First-principles data

DFT (PBE) run on monoclinic MoW₂GeSi₅ (Cm), uniaxial strain ε = -2% along [010] finished: maximum first-shell bond length around molybdenum = 2.711 Å, ⟨ε_⊥⟩ = 0.312 %
DFT (PBEsol) run on TaW2Mo (P2/m), -1% uniaxial strain along [010] finished: maximum first-shell bond length around molybdenum = 2.766 Å, ⟨ε_⊥⟩ = 0.322 %
PBE+D3(BJ) run on monoclinic tungsten molybdenum sulfide WMo₂S₆ (Cm), uniaxial strain ε = +0.75% along [010] finished: maximum first-shell bond length around molybdenum = 2.407 Å, ⟨ε_⊥⟩ = -0.162 %
DFT (PBEsol) run on TiMo3Ge8 (Pm), -2% uniaxial strain along [100] finished: maximum first-shell bond length around molybdenum = 2.890 Å, ⟨ε_⊥⟩ = 0.536 %
DFT (r2SCAN) run on orthorhombic Mo-Ag compound MoAg (Cmmm), under biaxial strain of -1.6% in the (100) plane finished: maximum first-shell bond length around molybdenum = 3.063 Å, out-of-plane strain normal to (100) = 2.702 %
rev-vdW-DF2 run on orthorhombic molybdenum oxide MoO₃ (Cmcm), uniaxial strain ε = -2.4% along [001] finished: maximum first-shell bond length around molybdenum = 1.679 Å, ⟨ε_⊥⟩ = 1.386 %
PBE+D3(BJ) run on monoclinic tungsten molybdenum telluride WMoTe₄ (Pm), under biaxial strain of -2% in the (001) plane finished: maximum first-shell bond length around molybdenum = 2.818 Å
DFT (PBEsol) run on orthorhombic molybdenum chromium nitride Mo₂CrN₃ (Cmc2₁), under biaxial strain of -1.2% in the (001) plane finished: maximum first-shell bond length around molybdenum = 2.181 Å, out-of-plane strain normal to (001) = 0.782 %
DFT (PBEsol) run on orthorhombic W-Mo compound W₃Mo₂ (Fmmm) finished: maximum first-shell bond length around molybdenum = 2.725 Å
PBE+D3(BJ) run on orthorhombic tungsten molybdenum sulfide W₃MoS₈ (Pmm2) finished: maximum first-shell bond length around molybdenum = 2.407 Å
DFT (r2SCAN) run on W2MoS9 (Cmmm), at 2 GPa finished: maximum first-shell bond length around molybdenum = 2.331 Å, ΔV/V = -2.516 %
PBE+D3(BJ) run on orthorhombic tantalum molybdenum sulfide TaMo₃S₈ (Imm2), uniaxial strain ε = -1% along [010] finished: maximum first-shell bond length around molybdenum = 2.409 Å, ⟨ε_⊥⟩ = 0.038 %
DFT (r2SCAN) run on orthorhombic tungsten molybdenum oxide WMoO₆ (Imma), under biaxial strain of -0.5% in the (100) plane finished: maximum first-shell bond length around molybdenum = 1.893 Å, out-of-plane strain normal to (100) = 0.065 %
DFT (LDA) run on Mo4IrPt3 (Pmm2) finished: maximum first-shell bond length around molybdenum = 2.807 Å
PBE+D3(BJ) run on orthorhombic MoW₃Se₄Te₄ (Pmm2), uniaxial strain ε = +2% along [001] finished: maximum first-shell bond length around molybdenum = 2.731 Å, ⟨ε_⊥⟩ = -0.389 %
DFT (PBE) run on orthorhombic tungsten molybdenum silicide W₂MoSi₆ (C222) finished: maximum first-shell bond length around molybdenum = 2.696 Å
DFT (PBEsol) run on orthorhombic Ti-Mo-Co compound TiMoCo (Ima2), under biaxial strain of -1.2% in the (100) plane finished: maximum first-shell bond length around molybdenum = 3.090 Å, out-of-plane strain normal to (100) = 1.019 %
DFT (PBE) run on monoclinic Mo₄WAs₃P₂ (Cm), under biaxial strain of +1% in the (010) plane finished: maximum first-shell bond length around molybdenum = 2.610 Å, out-of-plane strain normal to (010) = -0.828 %
DFT (PBEsol) run on orthorhombic Sc-Hf-Mo-Ga compound ScHfMo₂Ga₂ (Amm2) finished: maximum first-shell bond length around molybdenum = 3.091 Å
PBE+D3(BJ) run on orthorhombic tungsten molybdenum sulfide WMo₃S₈ (Pmm2), under biaxial strain of +1% in the (010) plane finished: maximum first-shell bond length around molybdenum = 2.414 Å, out-of-plane strain normal to (010) = -0.334 %
DFT (PBEsol) run on orthorhombic Ti-Ta-Mo compound TiTaMo₂ (Imm2), under biaxial strain of +3% in the (100) plane finished: maximum first-shell bond length around molybdenum = 2.807 Å, out-of-plane strain normal to (100) = -2.233 %
rev-vdW-DF2 run on monoclinic platinum molybdenum sulfide PtMoS₄ (P2/m), at p = 0.5 GPa finished: maximum first-shell bond length around molybdenum = 2.433 Å, ΔV/V = -1.225 %
r2SCAN+D3(BJ) run on monoclinic Mo₄Se₅S₃ (Cm), uniaxial strain ε = -1% along [010] finished: maximum first-shell bond length around molybdenum = 2.532 Å, ⟨ε_⊥⟩ = 0.246 %
DFT (PBE) run on orthorhombic molybdenum ruthenium nitride MoRuN₂ (Cmc2₁), under biaxial strain of -1% in the (001) plane finished: maximum first-shell bond length around molybdenum = 2.283 Å, out-of-plane strain normal to (001) = 0.841 %